Simulation summary

1. gaseous SnH3Me, name: trihydrido(methyl)tin: binary-encounter-Bethe (BEB) theory on G0W0 levels//ωB97X-D3(BJ) (remark: not checked against measurements) electron-impact total ionization cross section (TICS) at 100 eV 8.03 Å², electron-impact total ionization cross section (TICS) at 200 eV 5.97 Å², electron-impact total ionization cross section (TICS) at 500 eV 3.33 Å², electron-impact total ionization cross section (TICS) at 1000 eV 1.97 Å²
2. gaseous NbCl4(OtBu), name: (tert-butoxo)tetrachloroniobium: binary-encounter-Bethe (BEB) theory on Hartree-Fock orbitals with an ωB97M-V threshold (remark: not checked against measurements) electron-impact total ionization cross section (TICS) at 100 eV 25.9 Å², electron-impact total ionization cross section (TICS) at 200 eV 20.7 Å², electron-impact total ionization cross section (TICS) at 500 eV 12.2 Å², electron-impact total ionization cross section (TICS) at 1000 eV 7.37 Å²
3. gaseous WF5(OSiMe3), name: pentafluoro(trimethylsiloxo)tungsten: binary-encounter-Bethe (BEB) theory on G0W0 levels//ωB97X-D3(BJ) (remark: not checked against measurements) electron-impact total ionization cross section (TICS) at 100 eV 22.7 Å², electron-impact total ionization cross section (TICS) at 200 eV 19.6 Å², electron-impact total ionization cross section (TICS) at 500 eV 12.3 Å², electron-impact total ionization cross section (TICS) at 1000 eV 7.64 Å²
4. gaseous PtF3, name: platinum trifluoride: binary-encounter-Bethe (BEB) theory on G0W0 levels//ωB97X-D3(BJ) (remark: not checked against measurements) electron-impact total ionization cross section (TICS) at 100 eV 9.14 Å², electron-impact total ionization cross section (TICS) at 200 eV 8.21 Å², electron-impact total ionization cross section (TICS) at 500 eV 5.36 Å², electron-impact total ionization cross section (TICS) at 1000 eV 3.39 Å²